Calculated properties

transition-state theory on optB88-vdW//r2SCAN+rVV10 gives H2 adsorbed on a full inhibitor layer of N,N-dimethylaniline (bound by PhNMe2 → C8H10N* + ½ H2; 2.2 per nm²) on bare TiN(100) (1.78 nm² cell) (remark: r2SCAN+rVV10 missed its lab check on layers' densities and losses) an Arrhenius E_des for intact molecular desorption at 250 °C of 0.01 eV, a lg(k_des/s⁻¹), molecular desorption, T = 150 °C of 12.5, a lg(k_des/s⁻¹), molecular desorption, T = 250 °C of 12.5, a lg(k_des/s⁻¹), molecular desorption, T = 350 °C of 12.6 and a lg(k_des/s⁻¹), molecular desorption, T = 450 °C of 12.5.
transition-state theory on r2SCAN+rVV10 gives H2O adsorbed on a full inhibitor layer of butyltrihydroxysilane (bound by Si(nBu)(OH)3 → SiC4H11O3* + ½ H2; 5.4 per nm²) on bare W(110) slab (1.48 nm² cell) (remark: this method missed its lab check on layers' densities and losses; includes a rearrangement of the surface) an Arrhenius E_des for intact molecular desorption at 250 °C of 0.49 eV, a log10 of the pre-exponential factor for molecular desorption in s⁻¹ at 250 °C of 16.9, a lg(k_des/s⁻¹), molecular desorption, T = 150 °C of 11.0, a lg(k_des/s⁻¹), molecular desorption, T = 250 °C of 12.2 and a lg(k_des/s⁻¹), molecular desorption, T = 350 °C of 12.9.
transition-state theory on optB88-vdW//r2SCAN+rVV10 predicts that (tert-butylimido)tris(dimethylamido)tantalum adsorbed on a full inhibitor layer of aniline (bound by aniline → C6H6N* + ½ H2; 2.6 per nm²) on bare Mo(110) slab (1.54 nm² cell) (remark: not checked against measurements; with estimated vibrations) has an Arrhenius E_des for intact molecular desorption at 250 °C of 1.01 eV, a lg(k_des/s⁻¹), molecular desorption, T = 150 °C of 7.8, a lg(k_des/s⁻¹), molecular desorption, T = 250 °C of 10.1 and a lg(k_des/s⁻¹), molecular desorption, T = 350 °C of 11.6.
transition-state theory on optB88-vdW//r2SCAN+rVV10 gives (1-ethyl-1,4-cyclohexadiene)(ethylbenzene)ruthenium adsorbed on amorphous Si2N2O slab bearing NH2 (1.7 nm⁻²), OH (3.4 nm⁻²) and NH (3.4 nm⁻²) (1.18 nm² cell) (remark: not checked against measurements; one patch of a glass that a learned potential made; the slab has a lower form) an Arrhenius E_des for intact molecular desorption at 250 °C of 1.06 eV, a lg(k_des/s⁻¹), molecular desorption, T = 150 °C of 5.6, a lg(k_des/s⁻¹), molecular desorption, T = 250 °C of 8.1, a lg(k_des/s⁻¹), molecular desorption, T = 350 °C of 9.7 and a lg(k_des/s⁻¹), molecular desorption, T = 450 °C of 10.8.
transition-state theory on HSE06-D3(BJ)//r2SCAN+rVV10 gives trimethylgallium adsorbed on a full inhibitor layer of butanethiol (bound by BuSH + OH* → C4H9S* + H2O; 3.3 per nm²), less one molecule per cell, on amorphous HfO2 surface with an OH density of 6.7 nm⁻² (1.19 nm² cell) (remark: not checked against measurements; one patch of a glass that a learned potential made; with estimated vibrations) an Arrhenius E_des for intact molecular desorption at 250 °C of 1.04 eV, a lg(k_des/s⁻¹), molecular desorption, T = 150 °C of 6.8, a lg(k_des/s⁻¹), molecular desorption, T = 250 °C of 9.1 and a lg(k_des/s⁻¹), molecular desorption, T = 350 °C of 10.7.
transition-state theory on rev-vdW-DF2//r2SCAN+rVV10 gives tris(tert-butoxy)(hydroxy)silane adsorbed on a full inhibitor layer of (dimethylamino)trimethylsilane (bound by SiMe3(NMe2) + H* → SiC3H9* + C2H7N; 2.8 per nm²), less one molecule per cell, on amorphous SiO2 surface with an OH density of 4.1 nm⁻² (1.45 nm² cell) (remark: not checked against measurements; one patch of a glass that a learned potential made; the slab has a lower form; with estimated vibrations) an Arrhenius E_des for intact molecular desorption at 250 °C of 0.75 eV, a lg(k_des/s⁻¹), molecular desorption, T = 150 °C of 10.7 and a lg(k_des/s⁻¹), molecular desorption, T = 250 °C of 12.4.
transition-state theory on rev-vdW-DF2//r2SCAN+rVV10 gives tetrakis(dimethylamido)hafnium adsorbed on bare cubic TaN(100), distorted (1.54 nm² cell) (remark: not checked against measurements; a structure isn't fully relaxed; includes a rearrangement of the surface; its electronic state is in doubt; the ideal slab's distortion is peculiar to this cell) an Arrhenius E_des for intact molecular desorption at 250 °C of 3.28 eV, a lg(k_des/s⁻¹), molecular desorption, T = 150 °C of -15.3, a lg(k_des/s⁻¹), molecular desorption, T = 250 °C of -7.8, a lg(k_des/s⁻¹), molecular desorption, T = 350 °C of -2.7 and a lg(k_des/s⁻¹), molecular desorption, T = 450 °C of 0.9.
transition-state theory on optB88-vdW//r2SCAN+rVV10 gives MoF6 adsorbed on hydroxylated hexagonal La2O3(0001) (10.0 OH/nm²) (1.20 nm² cell) (remark: not checked against measurements; includes a surface proton's move; the slab has a lower form; the surface has many forms, and lower ones may exist) an Arrhenius E_des for intact molecular desorption at 250 °C of 3.17 eV, a lg(k_des/s⁻¹), molecular desorption, T = 150 °C of -19.0, a lg(k_des/s⁻¹), molecular desorption, T = 250 °C of -11.7, a lg(k_des/s⁻¹), molecular desorption, T = 350 °C of -6.8 and a lg(k_des/s⁻¹), molecular desorption, T = 450 °C of -3.3.
transition-state theory on r2SCAN+rVV10 predicts that MoCl5 adsorbed on a full inhibitor layer of aniline (bound by aniline → aniline*; 0.9 per nm²) on a-Al2O3 with 7.2 F/nm² (1.11 nm² cell) (remark: not checked against measurements; one patch of a glass that a learned potential made; the slab has a lower form; with estimated vibrations) has an Arrhenius E_des for intact molecular desorption at 400 °C of 0.97 eV, a log10 of the pre-exponential factor for molecular desorption in s⁻¹ at 400 °C of 18.6, a lg(k_des/s⁻¹), molecular desorption, T = 250 °C of 9.2, a lg(k_des/s⁻¹), molecular desorption, T = 400 °C of 11.3 and a lg(k_des/s⁻¹), molecular desorption, T = 550 °C of 12.6.
transition-state theory on r2SCAN+rVV10 gives tris(acetylacetonato)rhodium adsorbed on a full inhibitor layer of aniline (bound by aniline → C6H6N* + ½ H2; 1.9 per nm²), less one molecule per cell, on bare Ru(0001) slab (1.57 nm² cell) (remark: not checked against measurements; with estimated vibrations) an Arrhenius E_des for intact molecular desorption at 250 °C of 2.08 eV, a log10 of the pre-exponential factor for molecular desorption in s⁻¹ at 250 °C of 22.8, a lg(k_des/s⁻¹), molecular desorption, T = 150 °C of -2.1, a lg(k_des/s⁻¹), molecular desorption, T = 250 °C of 2.7 and a lg(k_des/s⁻¹), molecular desorption, T = 350 °C of 5.9.
transition-state theory on rev-vdW-DF2//r2SCAN+rVV10 gives (1-ethyl-1,4-cyclohexadiene)(ethylbenzene)ruthenium adsorbed on Cl-terminated Si(100)-(2×1), one Cl per surface dimer atom (1.18 nm² cell) (remark: not checked against measurements; an electron probably moves on adsorption; crowded by its periodic images) an Arrhenius E_des for intact molecular desorption at 250 °C of 0.57 eV, a lg(k_des/s⁻¹), molecular desorption, T = 150 °C of 11.2 and a lg(k_des/s⁻¹), molecular desorption, T = 250 °C of 12.6.
transition-state theory on optB88-vdW//r2SCAN+rVV10 predicts that (1-ethyl-1,4-cyclohexadiene)(ethylbenzene)ruthenium adsorbed on a full inhibitor layer of acetylacetone (enol) (bound by Hacac → C5H7O2* + ½ H2; 2.7 per nm²), less one molecule per cell, on bare Cu(111) slab (1.48 nm² cell) (remark: not checked against measurements; the inhibitors move aside, over an unknown barrier; with estimated vibrations) has an Arrhenius E_des for intact molecular desorption at 250 °C of 1.26 eV, a lg(k_des/s⁻¹), molecular desorption, T = 150 °C of 4.0, a lg(k_des/s⁻¹), molecular desorption, T = 250 °C of 6.9 and a lg(k_des/s⁻¹), molecular desorption, T = 350 °C of 8.9.
transition-state theory on r2SCAN+rVV10 predicts that H2O adsorbed on a full inhibitor layer of ethanol (bound by EtOH + OH* → C2H5O* + H2O; 5.7 per nm²) on OH-terminated wz-CoO(0001), 5.7 bridge-bonded OH per nm², a model for cobalt's native oxide (1.40 nm² cell) (remark: this method missed its lab check on layers' densities and losses; includes a rearrangement of the surface; the reference surface relaxed to a lower form) has an Arrhenius E_des for intact molecular desorption at 250 °C of 0.75 eV, a log10 of the pre-exponential factor for molecular desorption in s⁻¹ at 250 °C of 17.5, a lg(k_des/s⁻¹), molecular desorption, T = 150 °C of 8.6, a lg(k_des/s⁻¹), molecular desorption, T = 250 °C of 10.3, a lg(k_des/s⁻¹), molecular desorption, T = 350 °C of 11.4 and a lg(k_des/s⁻¹), molecular desorption, T = 450 °C of 12.2.
transition-state theory on rev-vdW-DF2//r2SCAN+rVV10 predicts that H2 adsorbed on a full inhibitor layer of acetic acid (bound by AcOH + OH* → C2H3O2* + H2O; 3.4 per nm²) on amorphous WO3 surface bearing 4.1 OH groups per square nanometer, a model of the native oxide on W metal (1.46 nm² cell) (remark: r2SCAN+rVV10 missed its lab check on layers' densities and losses; one patch of a glass that a learned potential made; the reference surface relaxed to a lower form) has an Arrhenius E_des for intact molecular desorption at 250 °C of 0.02 eV, a lg(k_des/s⁻¹), molecular desorption, T = 150 °C of 12.4, a lg(k_des/s⁻¹), molecular desorption, T = 250 °C of 12.5, a lg(k_des/s⁻¹), molecular desorption, T = 350 °C of 12.5 and a lg(k_des/s⁻¹), molecular desorption, T = 450 °C of 12.5.
transition-state theory on HSE06-D3(BJ)//r2SCAN+rVV10 gives (benzene)(1,3-cyclohexadiene)ruthenium adsorbed on β-Si3N4(0001) surface terminated with 6.0 OH nm⁻² and 6.0 NH nm⁻² (1.50 nm² cell) (remark: not checked against measurements; the slab has a lower form) an Arrhenius E_des for intact molecular desorption at 250 °C of 0.67 eV, a lg(k_des/s⁻¹), molecular desorption, T = 150 °C of 10.1, a lg(k_des/s⁻¹), molecular desorption, T = 250 °C of 11.7 and a lg(k_des/s⁻¹), molecular desorption, T = 350 °C of 12.7.
transition-state theory on ωB97M-V//r2SCAN+rVV10 gives MoO2Cl2 adsorbed on a full inhibitor layer of ethanol (bound by EtOH + OH* → C2H5O* + H2O; 3.4 per nm²) on amorphous MoO3 with 4.1 OH/nm² (model of the native oxide on Mo) (1.46 nm² cell) (remark: not checked against measurements; one patch of a glass that a learned potential made; with estimated vibrations) an Arrhenius E_des for intact molecular desorption at 400 °C of 0.71 eV, a lg(k_des/s⁻¹), molecular desorption, T = 250 °C of 11.2 and a lg(k_des/s⁻¹), molecular desorption, T = 400 °C of 12.8.